DFT results

| Formula | Case | Theory | Remark | Result |
|---|---|---|---|---|
| the Σ21 (111) twist grain boundary in fcc Al | - | PBEsol + Landauer transport | the same calculation in r2SCAN missed its lab check | specific resistance 0.227 fΩ m²; mean electron reflection probability 25.1 %; Landauer conductance per area 1.104 ×10¹⁵ S/m² |
| the asymmetric 44.4° grain boundary (1 -11 5)/(-1 -1 1) (Σ21) in CsCl-type IrAl | - | LAK + Landauer transport | the same calculation in r2SCAN missed its lab check on pure metals' clean boundaries; a form of nearly equal energy has another resistance; may not be converged | specific resistance 8.19 fΩ m²; mean electron reflection probability (incident from the (1 -11 5) grain) 69.7 %; mean electron reflection probability (incident from the (-1 -1 1) grain) 70.0 %; Landauer conductance per area 0.08525 ×10¹⁵ S/m² |
| MnP-type NiSi(010) / 4 atomic planes of bcc Ta(110) / MnP-type NiSi(010) junction | stacking sequence from the bottom, 3:11:3 surface-cell match, coherency strain at most 1.1%, relative azimuthal rotation of close-packed rows between neighbours 7° then 7° | PBEsol + Landauer transport | the same calculation in r2SCAN missed its lab check on sharp joins of pure metals; an idealized interface; a lower structure may exist | specific resistance 3.15 fΩ m²; mean electron reflection probability 64.3 %; Landauer conductance per area 0.2040 ×10¹⁵ S/m² |
| the asymmetric 12.7° tilt grain boundary about [110], (-6 6 7)/(-7 7 5) in CsCl-type RuAl | - | PBEsol + Landauer transport | the same calculation in r2SCAN missed its lab check on pure metals' clean boundaries; a form of nearly equal energy has another resistance; may not be converged | specific resistance 0.686 fΩ m²; mean electron reflection probability (incident from the (-6 6 7) grain) 48.8 %; mean electron reflection probability (incident from the (-7 7 5) grain) 48.6 %; Landauer conductance per area 0.7097 ×10¹⁵ S/m² |
| N-terminated rock-salt TaN(111) / hcp Ru(0001) junction | written bottom/top, 3:4 surface unit cells matched, mismatch strain up to 0.2%, each crystal twisted by 30° from the previous one (close-packed rows) | PBEsol + spin-orbit coupling + Landauer transport | the same calculation in r2SCAN missed its lab check on sharp joins of pure metals; an idealized interface | specific resistance 2.05 fΩ m²; mean electron reflection probability (incident from the lower TaN) 76.3 %; mean electron reflection probability (incident from the upper Ru) 77.2 %; Landauer conductance per area 0.3739 ×10¹⁵ S/m² |
| Σ21 (4-21)[11-2] symmetric tilt grain boundary in fluorite CoSi2 | - | PBEsol + Landauer transport | the same calculation in r2SCAN missed its lab check on pure metals' clean boundaries; may depend on the cell's size | specific resistance 1.63 fΩ m²; mean electron reflection probability 56.9 %; Landauer conductance per area 0.3491 ×10¹⁵ S/m² |
| (110) bcc W/(001) B20 CoSi stack | written bottom/top, 8:3 surface unit cells matched, mismatch strain up to 1.9%, each crystal twisted by 10° from the previous one (close-packed rows) | PBEsol + Landauer transport | the same calculation in r2SCAN missed its lab check on sharp joins of pure metals; an idealized interface; sensitive to the cell, as the crystal has few channels; its magnetic state is unsure | specific resistance 21.3 fΩ m²; mean electron reflection probability (incident from the lower W) 96.0 %; mean electron reflection probability (incident from the upper CoSi) 52.6 %; Landauer conductance per area 0.03490 ×10¹⁵ S/m² |
| junction with 11.9 Cl atoms per nm² sandwiched between (001)-oriented C54 TiSi$_2$ electrodes | close-packed rows parallel across the stack, lowermost layer listed first, axes a, b, c in order of increasing length | LAK + Landauer transport | the same calculation in r2SCAN missed its lab check on sharp joins of pure metals; an idealized interface; a lower structure may exist | specific resistance 99.2 fΩ m²; mean electron reflection probability 98.2 %; Landauer conductance per area 0.009892 ×10¹⁵ S/m² |
| stacking fault on (1 1 0) with displacement vector 1/4[1 -1 1] in C11b MoSi2 | - | LAK + Landauer transport | the same calculation in r2SCAN missed its lab check on pure metals' clean boundaries; sensitive to the cell, as the crystal has few channels | specific resistance 54.7 fΩ m²; mean electron reflection probability 85.2 %; Landauer conductance per area 0.01556 ×10¹⁵ S/m² |
| (32$\bar{5}$1) twin grain boundary in hcp ruthenium | - | r²SCAN + Landauer transport | this method missed its lab check | specific resistance 0.517 fΩ m²; mean electron reflection probability 43.6 %; Landauer conductance per area 0.8435 ×10¹⁵ S/m² |
| asymmetric 27.8° grain boundary (2 -8 7)/(-10 4 1) (Σ13) in L12 Al3Sc | - | LAK + Landauer transport | the same calculation in r2SCAN missed its lab check on pure metals' clean boundaries | specific resistance 1.81 fΩ m²; mean electron reflection probability (incident from the (2 -8 7) grain) 50.4 %; mean electron reflection probability (incident from the (-10 4 1) grain) 51.2 %; Landauer conductance per area 0.2813 ×10¹⁵ S/m² |
| fcc-Rh(111)/bcc-Ta(110)/fcc-Rh(111) double interface enclosing 4 atomic planes of Ta | bottom-to-top order, 11:9:11 commensurate interface supercell (surface cells per layer), max. strain 0.4%, layer-to-layer twist of close-packed rows 5°, then 5°, top and bottom electrodes aligned | r²SCAN + Landauer transport | this method missed its lab check on sharp joins of pure metals; an idealized interface; it has moments that may be an artifact | specific resistance 1.49 fΩ m²; mean electron reflection probability 76.7 %; Landauer conductance per area 0.5133 ×10¹⁵ S/m² |